{"formula": "Ti", "sg": "P63/mmc", "case": "Cl migration by the interstitial mechanism, in the slowest direction, along [001]", "xc": "r2SCAN + harmonic transition-state theory", "remark": "not checked against measurements", "log₁₀[D(100 °C)/(m² s⁻¹)]": -26.9, "log₁₀[D(400 °C)/(m² s⁻¹)]": -17.5, "log₁₀[D(800 °C)/(m² s⁻¹)]": -13.1, "effective activation energy of diffusivity, −k_B d(ln D)/d(1/T), at 400 °C [eV]": 1.57, "common logarithm of the diffusion frequency factor D₀ in m²/s at 400 °C": -5.7}
{"formula": "hexagonal TaN", "sg": "P-62m", "case": "migration of the sulfur interstitial, ground state S_N with the N atom pushed out, slow direction lying in (001)", "xc": "r2SCAN+rVV10 + harmonic transition-state theory on rescaled r2SCAN geometries and vibrations", "remark": "not checked against measurements; the small cell strains the interstitial, raising its energy; the small cell strains the saddle, raising its energy; one saddle of the network is mostly a move of host atoms, with an assumed prefactor; a lower path may have been missed; most of the impurity would be trapped at vacancies, so a measured diffusivity would be lower", "log₁₀[D(100 °C)/(m² s⁻¹)]": -79.5, "log₁₀[D(400 °C)/(m² s⁻¹)]": -47.0, "log₁₀[D(800 °C)/(m² s⁻¹)]": -31.9, "effective activation energy of diffusivity, −k_B d(ln D)/d(1/T), at 400 °C [eV]": 5.40, "common logarithm of the diffusion frequency factor D₀ in m²/s at 400 °C": -6.5}